Calculated properties

Q: What does r²SCAN+D4 give for K2CdThTe3S (space group Pm, No. 6) (remark: doubtful: the cell and its end members may not have kept one structure)?
A: The ΔE_mix vs. P2/m K2CdThTe4 and P2/m K2CdThS4 is 14.45 meV per atom.